First-principles data

Within rev-vdW-DF2, a neutral O interstitial in Ta2Se3Te [P-6m2] (36-atom cell) (remark: doubtful: the cells may differ in a second way, such as a distortion that only some of them made, so their differences needn't come from the stated change) is found to have a DOS within ~0.4 eV of E_F of 0.671 states/eV per atom.

Cd₃SnS₄ [No. 123] was studied in LDA, where its DOS within ~0.4 eV of E_F equals 0.141 states/eV per atom.

Within WC, ordered Fe₃Si₀.₅Ge₀.₅ [No. 123] is found to have a DOS within ~0.4 eV of E_F of 0.860 states/eV per atom, a spin polarization near the Fermi level of 4.48 % and a largest atomic spin magnetic moment of 2.575 μB.

Within optB88-vdW, Ti₅O [No. 15] is found to have a DOS within ~0.4 eV of E_F of 0.917 states/eV per atom.

A lutetium dopant on an indium site in InTe (indium monotelluride) [No. 225] (1 in every 16 substituted) was studied in MGGAC, where its DOS within ~0.4 eV of E_F equals 0.410 states/eV per atom.

Within optB88-vdW, ordered PtSe₁.₂₅S₀.₂₅Te₀.₅ [No. 1] is found to have a DOS within ~0.4 eV of E_F of 0.287 states/eV per atom.

Within r2SCAN+D3(BJ)-ATM, Pt substituting for Ir in CaIrO4 [P21/c] (1 in 4) is found to have a DOS within ~0.4 eV of E_F of 0.430 states/eV per atom, a spin polarization near the Fermi level of 44.88 %, a total spin moment m_s of the cell of 3.001 μB and a largest atomic spin magnetic moment of 0.955 μB.

A niobium dopant on a zirconium site (14-fold site) in Zr₃MoRh₂ [No. 123] (1 in every 12 substituted) was studied in PBEsol, where its DOS within ~0.4 eV of E_F equals 0.685 states/eV per atom.

Within r2SCAN, a neutral O vacancy (4-fold site) in Ba2YZrO6 [C2/m] (30-atom cell) is found to have a DOS within ~0.4 eV of E_F of 0.642 states/eV per atom.

Within PBEsol, a neutral missing molybdenum atom in MgMo₂Si₂ [No. 127] (periodic cell with 30 atoms) is found to have a DOS within ~0.4 eV of E_F of 0.322 states/eV per atom.

A silver dopant on a palladium site (next to 7 In, 6 Pd and 1 Zn) in Pd₆ZnIn₅ [No. 12] (1 in every 12 substituted) was studied in HSE06, where its DOS within ~0.4 eV of E_F equals 0.255 states/eV per atom.

A neutral indium antisite on the barium site in BaPt₄In [No. 216] (periodic cell with 24 atoms) was studied in TASK, where its DOS within ~0.4 eV of E_F equals 0.384 states/eV per atom.